Q: What does r2SCAN meta-GGA give for Ge at the coincidence boundary between Ru (0001) and trigonal α-quartz SiO2 (0001) terminated by O (optimal segregation site, A = 0.82 nm² per solute, coincidence lattice of 13:4 surface meshes, azimuthal rotation 13.9°, SiO2 strained by -0.9% and -0.9%) (remark: an idealized interface, with no sites tried inside the SiO2)?
A: The shortest Ge-Ru distance from the solute is 2.53 Å, the shortest Ge-O distance from the solute is 3.00 Å, the Bader charge of the Ge solute is 0.22 e and the Voronoi volume of the Ge solute is 15.7 Å³.

Task: estimate the r2SCAN meta-GGA result for Ge at the Σ7 (0001) twist boundary in hexagonal close-packed Ru (solute at its minimum-energy site, area per solute 1.33 nm²).
Answer: shortest Ge-Ru distance from the solute 2.46 Å, Bader charge of the Ge solute 0.17 e and Voronoi volume of the Ge solute 14.4 Å³